DFT results

Formula  System  Method  Remark  Result
elementary step CH₃OH* → CH₃* + OH* over Rh(111) at a (Cp) precoverage of 1.9 per nm²  supercell area of 1.57 nm²  optB88-vdW//rev-vdW-DF2  the same calculation in rev-vdW-DF2 missed its lab check on clean surfaces' barriers; a lower path, on which other bonds change too, may exist  activation barrier from the adsorbed reactant 1.99 eV; reverse activation barrier from the separately adsorbed products 2.19 eV; energy of the transition state relative to the gas-phase reactant 1.37 eV
o-phase Hf₀.₅Zr₀.₅O₂(100) on an amorphous SiO₂ layer  O atom (bonded to 2 Si at 1.69 to 1.73 Å, 1 Zr at 2.47 Å and 1 Hf at 2.82 Å; 2.5 Å from the defect's centre; 0.3 Å into the amorphous SiO2 from the interface) at an O vacancy (charge +2; 0.4 Å into the orthorhombic Hf0.5Zr0.5O2 from the interface) in a stack  PBEsol ΔSCF on HSE06 geometries  atoms' shifts narrowly missed their lab check; one small model of the interface; the alloy is an ordered stand-in; includes this model's interface dipole  core-level O 1s binding-energy shift (relative to the mean line inside the orthorhombic Hf0.5Zr0.5O2 without the defect) 2.71 eV; initial-state part of the O 1s shift (relative to the mean line inside the orthorhombic Hf0.5Zr0.5O2 without the defect) 1.75 eV; final-state (screening) part of the O 1s shift (relative to the mean line inside the orthorhombic Hf0.5Zr0.5O2 without the defect) 0.96 eV